## MoCo2B4, (001) film, about 12 Å thick, with Mn for the outermost Co
DFT-PBEsol results
mean nearest-neighbour (NN) spacing: 1.936 Å
out-of-plane distance between the outermost atoms: 10.76 Å
separation between a replacement atom and the closest atom in the rest of the thin film: 2.022 Å

## trigonal indium gallium aluminum nitride In2GaAlN4(11-20) surface (space group P3m1), 6.7 Å slab
DFT-PBE results
mean nearest-neighbour (NN) spacing: 1.937 Å
vertical distance between the film's topmost and bottommost nuclei: 5.409 Å
minimum interatomic distance: 1.813 Å

## orthorhombic palladium tin germanide Pd2SnGe(100) surface (space group Pmn2_1), 5.4 Å slab
DFT (LDA) results
mean nearest-neighbour (NN) spacing: 2.493 Å
vertical distance between the film's topmost and bottommost nuclei: 3.613 Å
minimum interatomic distance: 2.430 Å

## M-type lutetium orthotantalate(010) surface (space group C2/c), 5.4 Å slab
DFT-PBE results
mean nearest-neighbour (NN) spacing: 1.908 Å
vertical distance between the film's topmost and bottommost nuclei: 4.640 Å
minimum interatomic distance: 1.864 Å

## orthorhombic cadmium mercury sulfide CdHgS2(100) surface (space group Pca2_1), 10.8 Å slab
DFT-r2SCAN results
mean nearest-neighbour (NN) spacing: 2.479 Å
vertical distance between the film's topmost and bottommost nuclei: 8.991 Å
minimum interatomic distance: 2.407 Å

## rock-salt hafnium(IV) carbide(001) surface, 11.6 Å slab
DFT-PBE results
mean nearest-neighbour (NN) spacing: 2.278 Å
vertical distance between the film's topmost and bottommost nuclei: 9.299 Å
minimum interatomic distance: 2.224 Å

## GeSiO4 (space group Cmmm), (010) surface, 12.4 Å film
DFT-PBE results
mean nearest-neighbour (NN) spacing: 1.811 Å
vertical distance between the film's topmost and bottommost nuclei: 11.75 Å
minimum interatomic distance: 1.707 Å

## Ta3Ge2Si4, (001) film, about 13 Å thick ({0001} on the underlying hexagonal axes), with Pt for the outermost Si
DFT-PBEsol results
mean nearest-neighbour (NN) spacing: 2.614 Å
out-of-plane distance between the outermost atoms: 11.41 Å
separation between a replacement atom and the closest atom in the rest of the thin film: 2.700 Å